crystal & symmetry & system & theory & result \\
\hline
tetragonal TiNb₂Si₂ & P4/mbm & - & HSE06 & electronic DOS in a window of about ±0.4 eV centered on the Fermi energy 0.238 states/eV per atom \\
trigonal Li₂WF₆ & P3̄1m & neutral interstitial O, 27-atom simulation cell & r²SCAN & maximum host-atom displacement Δr_max 1.679 angstrom \\
orthorhombic Mg₂CaZnO₄ & Pmm2 & - & PET-OMAD-S+D3(BJ) (machine-learned potential) & cell volume per atom 10.2 Å^3/atom \\
tetragonal Sc₁₂TiIn₃ & P4/mmm & Al dopant on an In site (site 1 of 2), 1/6 substitution & r²SCAN & substitutional energy 0.26 eV \\
triclinic NaPSe₃ & P1̄ & (100) face, 11.8 Å thick film & r²SCAN & mean nearest-neighbour distance 2.331 angstrom; vertical distance between the film's topmost and bottommost nuclei 10.38 angstrom; shortest interatomic distance 2.119 angstrom \\
rhombohedral Sc₄Ir₂Au & R3̄m & - & HSE06 & electronic DOS in a window of about ±0.4 eV centered on the Fermi energy 0.438 states/eV per atom \\
Sc4InSnC2 & P-6m2 & (11-20) surface, 8.3 Å film & SevenNet-0 (machine-learned potential) & γ_surf 1.17 J m⁻² \\
orthorhombic BaSrCdPBi & Cmc2₁ & (100) face, 4.6 Å thick film & HSE06 & CBM depth below vacuum 2.73 eV \\
tetragonal Sc₄TiAs₅ & I4/m & (110) face, 11.9 Å thick film & HSE06 & calculated electronic band gap 0.00 eV \\
tetragonal La₇Bi₂SbN₂ & I4/mmm & neutral La monovacancy (site 3 of 3), relative to the pure elements, supercell of 24 atoms & PBEsol & formation enthalpy 1.73 eV \\
monoclinic Sc₃AlSe₄Te₂ & C2 & - & PBEsol & polycrystalline longitudinal sound velocity 4.128 km s⁻¹; polycrystalline transverse sound velocity 2.381 km s⁻¹; Debye temperature Θ_D from the average sound velocity 267.8 K \\
Cs2NpBr6 & Fm-3m & (111) surface, 12.7 Å film & HSE06 & magnetic moment per atom 0.33 Bohr magnetons per atom \\